InC3Te in P-6m2, temperature: 300 by r²SCAN+rVV10 (remark: without scattering by electrons) → isotropic average of the lattice thermal conductivity tensor at 300 K without isotopic disorder (phonon Boltzmann equation, r2SCAN meta-GGA) 146.49 W/(m K)
trigonal NaLi2Ga9Sn3P12 in P3m1, no. 156, temperature: 300 by r²SCAN+rVV10 → isotropic average of the lattice thermal conductivity tensor at 300 K without isotopic disorder (phonon Boltzmann equation, r2SCAN meta-GGA) 11.74 W/(m K), four-phonon contribution to the total scattering rate of heat-carrying phonons at 300 K (BTE, r2SCAN) 11.2 %, cutoff MFP giving half of the total lattice thermal conductivity at 300 K by the BTE with the r2SCAN meta-GGA 63.8 nm
rhombohedral Li2Si13C13 in R3m, no. 160, temperature: 300 by DFT (r2SCAN) → isotropic average of the lattice thermal conductivity tensor at 300 K without isotopic disorder (phonon Boltzmann equation, r2SCAN meta-GGA) 99.65 W/(m K), four-phonon contribution to the total scattering rate of heat-carrying phonons at 300 K (BTE, r2SCAN) 12.9 %, cutoff MFP giving half of the total lattice thermal conductivity at 300 K by the BTE with the r2SCAN meta-GGA 86.4 nm
orthorhombic In4S3 in Pnnm, no. 58, temperature: 300 by DFT (r2SCAN) → isotropic average of the lattice thermal conductivity tensor at 300 K without isotopic disorder (phonon Boltzmann equation, r2SCAN meta-GGA) 0.70 W/(m K), four-phonon contribution to the total scattering rate of heat-carrying phonons at 300 K (BTE, r2SCAN) 19.0 %, cutoff MFP giving half of the total lattice thermal conductivity at 300 K by the BTE with the r2SCAN meta-GGA 8.5 nm
orthorhombic Ge24Se5 in Imm2, no. 44, temperature: 300 by DFT (r2SCAN) (remark: without scattering by electrons; metallic, and in good metals electrons carry most of the heat; the lattice part leaves out scattering by electrons, so may be too high) → isotropic average of the lattice thermal conductivity tensor at 300 K without isotopic disorder (phonon Boltzmann equation, r2SCAN meta-GGA) 4.39 W/(m K)
trigonal YSi3O in P-3m1, no. 164, temperature: 300 by DFT (r2SCAN) → isotropic average of the lattice thermal conductivity tensor at 300 K without isotopic disorder (phonon Boltzmann equation, r2SCAN meta-GGA) 18.54 W/(m K), four-phonon contribution to the total scattering rate of heat-carrying phonons at 300 K (BTE, r2SCAN) 3.9 %, cutoff MFP giving half of the total lattice thermal conductivity at 300 K by the BTE with the r2SCAN meta-GGA 40.9 nm
monoclinic SnSi10N14 in P2_1/m, no. 11, temperature: 300 by DFT (r2SCAN) → isotropic average of the lattice thermal conductivity tensor at 300 K without isotopic disorder (phonon Boltzmann equation, r2SCAN meta-GGA) 43.74 W/(m K), four-phonon contribution to the total scattering rate of heat-carrying phonons at 300 K (BTE, r2SCAN) 3.1 %, cutoff MFP giving half of the total lattice thermal conductivity at 300 K by the BTE with the r2SCAN meta-GGA 66.6 nm
monoclinic Cu2Ta3NbO11 in Cc, no. 9, temperature: 300 by DFT (r2SCAN) → isotropic average of the lattice thermal conductivity tensor at 300 K without isotopic disorder (phonon Boltzmann equation, r2SCAN meta-GGA) 2.13 W/(m K), four-phonon contribution to the total scattering rate of heat-carrying phonons at 300 K (BTE, r2SCAN) 18.2 %, cutoff MFP giving half of the total lattice thermal conductivity at 300 K by the BTE with the r2SCAN meta-GGA 6.6 nm
Os2GeSi2 in Pbcn, temperature: 300 by DFT (r2SCAN) → isotropic average of the lattice thermal conductivity tensor at 300 K without isotopic disorder (phonon Boltzmann equation, r2SCAN meta-GGA) 6.04 W/(m K), four-phonon contribution to the total scattering rate of heat-carrying phonons at 300 K (BTE, r2SCAN) 7.0 %, cutoff MFP giving half of the total lattice thermal conductivity at 300 K by the BTE with the r2SCAN meta-GGA 79.2 nm
triclinic Al6As4O15 in P-1, no. 2, temperature: 300 by DFT (r2SCAN) → isotropic average of the lattice thermal conductivity tensor at 300 K without isotopic disorder (phonon Boltzmann equation, r2SCAN meta-GGA) 12.68 W/(m K), four-phonon contribution to the total scattering rate of heat-carrying phonons at 300 K (BTE, r2SCAN) 3.9 %, cutoff MFP giving half of the total lattice thermal conductivity at 300 K by the BTE with the r2SCAN meta-GGA 111.1 nm
zircon-type TaBO4, temperature: 300 by DFT (r2SCAN) → isotropic average of the lattice thermal conductivity tensor at 300 K without isotopic disorder (phonon Boltzmann equation, r2SCAN meta-GGA) 46.22 W/(m K), four-phonon contribution to the total scattering rate of heat-carrying phonons at 300 K (BTE, r2SCAN) 2.3 %, cutoff MFP giving half of the total lattice thermal conductivity at 300 K by the BTE with the r2SCAN meta-GGA 188.6 nm, BTE-calculated LTC along the a axis at 300 K using r2SCAN 43.12 W/(m K), lattice thermal conductivity along the b axis at 300 K (BTE, r2SCAN) 43.12 W/(m K), κph ∥ c (300 K, BTE, r2SCAN) 51.94 W/(m K)
ZnBe15O16 in P-4m2, temperature: 300 by DFT (r2SCAN) → isotropic average of the lattice thermal conductivity tensor at 300 K without isotopic disorder (phonon Boltzmann equation, r2SCAN meta-GGA) 124.16 W/(m K), four-phonon contribution to the total scattering rate of heat-carrying phonons at 300 K (BTE, r2SCAN) 4.2 %, cutoff MFP giving half of the total lattice thermal conductivity at 300 K by the BTE with the r2SCAN meta-GGA 66.5 nm